DFT results

According to a test of r2SCAN+U's magnetic order (no splitting calculated), rutile molybdenum dioxide (space group P4_2/mnm, no. 136) has a mean AM spin splitting at the HSE06 level of 0.000 eV.
At the a test of r2SCAN's magnetic order (no splitting calculated) level, V3OF5 (space group Pmn2_1, no. 31) shows a mean AM spin splitting at the HSE06 level of 0.000 eV.
According to a study of an altermagnet's splitting in HSE06 (with r2SCAN+U+rVV10's k-mesh correction), TlCrCl3 (space group Cc, no. 9) (remark: from a coarse k-mesh) has a mean AM spin splitting at the HSE06 level of 0.087 eV.
According to a test of r2SCAN+U's magnetic order (no splitting calculated), Sr2CrMoO6 (space group C2/m, no. 12) has a mean AM spin splitting at the HSE06 level of 0.000 eV.
At the a test of r2SCAN+rVV10's magnetic order (no splitting calculated) level, potassium hexafluoroosmate(V) (space group R-3, no. 148) shows a mean AM spin splitting at the HSE06 level of 0.000 eV.
At the a study of an altermagnet's splitting in HSE06 (with r2SCAN's k-mesh correction) level, LiSr2FeN2 (space group P4_2/mnm, no. 136) shows a mean AM spin splitting at the HSE06 level of 0.060 eV.
At the a study of an altermagnet's splitting in HSE06 (with r2SCAN+U's k-mesh correction) level, Ni2MnF6 (space group P4_2/mnm, no. 136) (remark: from a coarse k-mesh) shows a mean AM spin splitting at the HSE06 level of 0.054 eV.
According to a test of r2SCAN+U's magnetic order (no splitting calculated), Co2(PO4)F (space group C2/m, no. 12) has a mean AM spin splitting at the HSE06 level of 0.000 eV.
At the a test of r2SCAN's magnetic order (no splitting calculated) level, MnAsO4·H2O (space group C2/c) shows a mean AM spin splitting at the HSE06 level of 0.000 eV.
At the a test of r2SCAN+U's magnetic order (no splitting calculated) level, Ni5SbO8 (space group Immm, no. 71) shows a mean AM spin splitting at the HSE06 level of 0.000 eV.
At the a test of r2SCAN's magnetic order (no splitting calculated) level, AgPtO3 (space group Cc, no. 9) shows a mean AM spin splitting at the HSE06 level of 0.000 eV.
At the a test of r2SCAN+U's magnetic order (no splitting calculated) level, K4ScCr2F12 (space group Imma, no. 74) shows a mean AM spin splitting at the HSE06 level of 0.000 eV.